DFT results

Pd (Fm-3m), interstitial Cl, most stable site, Cl next to 6 Pd; r2SCAN meta-GGA (remark: run without spin, though r2SCAN would give the crystal moments); shortest chlorine-palladium distance 2.22 Å; d(Cl–nearest ideal Pd site) 1.96 Å